DFT-r2SCAN gives Nb2V5Cu3 (P4/nmm) a density ρ of 7.52 g/cm^3, a formation energy with respect to competing phases of 73 meV per atom, a crystal binding energy relative to isolated atoms of 4.76 eV per atom and a DOS(EF) of 0.84 per eV per atom. r2SCAN+rVV10 predicts that TiCu3P2 (P4/mmm) has a density ρ of 6.48 g/cm^3, a formation energy with respect to competing phases of 301 meV per atom, a crystal binding energy relative to isolated atoms of 4.27 eV per atom and a DOS(EF) of 0.60 per eV per atom. r2SCAN+U gives BaCo2GeO6 (P-1) a density ρ of 5.62 g/cm^3 and a formation energy with respect to competing phases of 44 meV per atom. DFT-r2SCAN gives Ca3IrO5 (Pnma) a density ρ of 5.12 g/cm^3, a formation energy with respect to competing phases of 49 meV per atom and a crystal binding energy relative to isolated atoms of 5.51 eV per atom.